DFT results

Crystal	System	Method	Remark	ΔE_B(Hf 4f7/2) relative to the substrate line [eV]	Initial-state component of the Hf 4f7/2 binding energy shift with respect to the substrate line [eV]	Core-hole screening contribution to the Hf 4f7/2 BE shift relative to the substrate signal [eV]
clean m-HfO₂(-111)	surface Hf atom (bonded to 6 O, and to C of the adsorbate; 0.9 Å below the adsorbate-free surface's top heavy atom) beside intact adsorbed AlMe2(OiPr), coverage 0.76 per nm²	r2SCAN ΔSCF on r2SCAN+rVV10 geometries	its lab check passed, but had no case like this; less sure for a transition metal in a compound	0.19	0.14	0.05